Simulation summary

Ni2GeSi(010) in Pmc21, #26, 5.7 Å film; PBE; nearest-neighbor distance averaged over all atoms: 2.284 Å; slab thickness between the outermost nuclei: 4.197 Å; shortest interatomic distance d_min: 2.241 Å
Mg3P2(11-20) in P-3m1, #164, 10.3 Å film; PBEsol; specific surface energy: 0.96 J/m^2
AlTaO4(110) in I41md, #109, 6.9 Å film; PBE; specific surface energy: 1.04 J/m^2
zinc blende ScN in F-43m, #216, neutral Li in an interstitial position (Li_i), 32-atom cell, N-rich; PET-OMat-S (machine-learned potential); defect formation enthalpy ΔH_f: -0.58 eV
Ta2Nb3VN6 in P3m1, #156, O replacing N (O_N) (site 6 of 6), 16.7% O; PBEsol (remark: doubtful: the moment doesn't fit the electron count, so bands are partly filled on this k-mesh); calculated E_LUMO − E_HOMO: 0.000 eV
Rb2CO3 in P63/mcm, (10-11) surface, 4.1 Å film; revPBE; conduction band minimum below the vacuum level: 0.80 eV
Sn2SeS3 in R-3m, #166; SevenNet-l3i5 (machine-learned potential); ΔE_f: -0.36 eV atom⁻¹
Mg3Cd3Zn6Se11S in P31m, #157; PBE0@PBE; calculated bandgap energy: 2.67 eV
In4Se3S in Pm, #6; r2SCAN+D4; volume: 29.0 A^3/atom
Pd3In2PCl in R3m, #160; LDA; density of states within about 0.4 eV of the Fermi energy: 0.404 states/eV per atom
gahnite (ZnAl2O4), neutral missing O atom (v_O), 28-atom cell; PBE; average outward movement of the atoms coordinating the defect site: -0.092 Å; maximum host-atom displacement: 0.482 Å
Pb3Bi5SbTe12, sheet; PBEsol; IP: 5.33 eV